First-principles data

crystal & space group & experimental value & functional & result \\
\hline
scandium iodide (ScI3) & R-3c & ScI3 (R-3): density = 4.7 g/cm³, cohesive energy = 3.23 eV per atom (heats of formation) & DFT (r2SCAN) & mass density 4.71 g/cc; E_hull (compound itself excluded from the hull) 95 meV atom⁻¹; atomisation energy per atom 3.30 eV/atom \\
CdSiAs2 & P-42c & CdSiAs2 (chalcopyrite, I-42d): density = 5.12 g/cm³ (298 K, X-ray) & r2SCAN+rVV10 & mass density 5.08 g/cc; E_hull (compound itself excluded from the hull) 58 meV atom⁻¹; atomisation energy per atom 3.20 eV/atom \\
BiSiSe3 & R-3 & - & r2SCAN+rVV10 & mass density 5.75 g/cc; E_hull (compound itself excluded from the hull) -29 meV atom⁻¹; atomisation energy per atom 3.57 eV/atom \\
copper sulfide (Cu2S) & P63/mmc & density = 5.6 g/cm³ (hexagonal chalcocite, pycnometric) & HSE06+D3 & mass density 6.20 g/cc; E_hull (compound itself excluded from the hull) 112 meV atom⁻¹ \\
Ca3P2F4 & Pmm2 & - & DFT (r2SCAN) & mass density 2.90 g/cc; E_hull (compound itself excluded from the hull) 65 meV atom⁻¹; atomisation energy per atom 4.92 eV/atom; total DOS at the Fermi energy 0.07 per eV per atom \\
sodium scandium titanium oxide (NaScTi15O32) & Pm & - & B3LYP & mass density 3.68 g/cc; E_hull (compound itself excluded from the hull) 9 meV atom⁻¹ \\
TbNbO4 & C2/c & - & DFT (r2SCAN) & mass density 7.04 g/cc; E_hull (compound itself excluded from the hull) -120 meV atom⁻¹ \\
intermetallic CdZnGa2 & P42/mnm & - & DFT (r2SCAN) & mass density 6.50 g/cc; E_hull (compound itself excluded from the hull) 159 meV atom⁻¹; atomisation energy per atom 1.90 eV/atom; total DOS at the Fermi energy 0.32 per eV per atom \\
Y3Sb5O12 & I-43m & - & DFT (r2SCAN) & mass density 5.65 g/cc; E_hull (compound itself excluded from the hull) -42 meV atom⁻¹; atomisation energy per atom 5.37 eV/atom \\
manganese scandium sulfide (Mn5Sc2S8) & I-4m2 & - & DFT (r2SCAN) & mass density 3.00 g/cc; E_hull (compound itself excluded from the hull) 141 meV atom⁻¹; atomisation energy per atom 4.53 eV/atom \\
PtAu2Al6 & P-3m1 & - & DFT (r2SCAN) & mass density 7.80 g/cc; E_hull (compound itself excluded from the hull) 6 meV atom⁻¹; atomisation energy per atom 4.43 eV/atom; total DOS at the Fermi energy 0.31 per eV per atom \\
intermetallic NiBeAl3 & Cmcm & - & DFT (r2SCAN) & mass density 3.66 g/cc; E_hull (compound itself excluded from the hull) 31 meV atom⁻¹; atomisation energy per atom 4.16 eV/atom; total DOS at the Fermi energy 0.19 per eV per atom \\
neodymium aluminum oxide (Nd2AlO3) & Immm & - & DFT-PBEsol & mass density 7.36 g/cc; E_hull (compound itself excluded from the hull) 249 meV atom⁻¹; total DOS at the Fermi energy 0.29 per eV per atom \\
SrTh2GeNb2O12 & C2/c & - & DFT (r2SCAN) & mass density 6.92 g/cc; E_hull (compound itself excluded from the hull) 14 meV atom⁻¹; atomisation energy per atom 6.84 eV/atom \\
RbFe3Te3 & P21/m & - & DFT (r2SCAN) & mass density 5.66 g/cc; E_hull (compound itself excluded from the hull) 86 meV atom⁻¹; atomisation energy per atom 3.42 eV/atom; total DOS at the Fermi energy 0.60 per eV per atom \\
intermetallic Na2Zn15Al2 & R-3m & - & DFT-PBEsol & mass density 6.01 g/cc; total DOS at the Fermi energy 0.31 per eV per atom \\
Na6Tb8O12(O2)3 & P21/c & - & r2SCAN0 & mass density 6.44 g/cc; E_hull (compound itself excluded from the hull) 92 meV atom⁻¹ \\
intermetallic YTaRu4Sn2 & I41/amd & - & DFT (r2SCAN) & mass density 11.29 g/cc; E_hull (compound itself excluded from the hull) -70 meV atom⁻¹; atomisation energy per atom 5.96 eV/atom \\
indium oxide (In3O2) & I4/mmm & - & DFT-PBEsol & mass density 6.95 g/cc; E_hull (compound itself excluded from the hull) 258 meV atom⁻¹; total DOS at the Fermi energy 0.36 per eV per atom \\
domeykite (Cu3As) & - & density = 7.81 g/cm³ (domeykite) & DFT (r2SCAN) & mass density 8.05 g/cc; atomisation energy per atom 3.63 eV/atom; total DOS at the Fermi energy 0.196 per eV per atom \\
tantalum fluoride (TaF3) & Pm-3m & - & DFT (LDA) & mass density 5.99 g/cc; E_hull (compound itself excluded from the hull) 488 meV atom⁻¹; total DOS at the Fermi energy 0.81 per eV per atom \\
iron cobalt nickel silicide (Fe3Co2NiSi2) & R3m & - & DFT (r2SCAN) & mass density 7.51 g/cc; E_hull (compound itself excluded from the hull) 25 meV atom⁻¹; atomisation energy per atom 5.03 eV/atom; total DOS at the Fermi energy 0.55 per eV per atom \\
intermetallic Li3Mg4Al3 & P63/mmc & - & DFT (r2SCAN) & mass density 1.78 g/cc; atomisation energy per atom 2.29 eV/atom; total DOS at the Fermi energy 0.396 per eV per atom \\
AuAgSiSe3 & Cc & - & DFT (r2SCAN) & mass density 6.32 g/cc; E_hull (compound itself excluded from the hull) 25 meV atom⁻¹; atomisation energy per atom 3.40 eV/atom \\
Tl4CaTe3 & I4/mcm & - & r2SCAN+rVV10 & mass density 8.06 g/cc; E_hull (compound itself excluded from the hull) 13 meV atom⁻¹; atomisation energy per atom 3.10 eV/atom \\
beta-V2Cu2O7 & C2/c & density = 3.869 g/cm³ (β (ziesite), calculated from X-ray cell) & r2SCAN+U & mass density 3.85 g/cc; E_hull (compound itself excluded from the hull) -6 meV atom⁻¹ \\
Sn2Rh3TiZr2Li3Ge & I-4m2 & - & r2SCAN+rVV10 & mass density 7.74 g/cc; E_hull (compound itself excluded from the hull) 3 meV atom⁻¹; atomisation energy per atom 4.98 eV/atom \\
tantalum boride (Ta2B) & P42/mnm & Ta2B (tetragonal, I4/mcm): density = 15.21 g/cm³ (theoretical density from lattice) & DFT (r2SCAN) & mass density 13.80 g/cc; E_hull (compound itself excluded from the hull) 260 meV atom⁻¹; atomisation energy per atom 7.73 eV/atom; total DOS at the Fermi energy 0.36 per eV per atom \\
lithium cadmium aluminum arsenide (LiCd4AlAs4) & P-42m & - & DFT (r2SCAN) & mass density 5.58 g/cc; E_hull (compound itself excluded from the hull) 125 meV atom⁻¹; atomisation energy per atom 2.36 eV/atom; total DOS at the Fermi energy 0.11 per eV per atom \\
orthorhombic BaBr2 & Pnma & density = 4.781 g/cm³ (orthorhombic, 298 K), cohesive energy = 283.2 kcal/mol (298 K) & DFT (r2SCAN) & mass density 4.76 g/cc; atomisation energy per atom 4.11 eV/atom \\
barium mercury zinc sulfide (BaHg2Zn2S5) & P2221 & - & r2SCAN+rVV10 & mass density 5.92 g/cc; E_hull (compound itself excluded from the hull) 73 meV atom⁻¹; atomisation energy per atom 3.17 eV/atom \\
copper gallium sulfide (Cu3GaS4) & P2221 & - & DFT (r2SCAN) & mass density 4.50 g/cc; E_hull (compound itself excluded from the hull) 11 meV atom⁻¹; atomisation energy per atom 3.80 eV/atom; total DOS at the Fermi energy 0.56 per eV per atom \\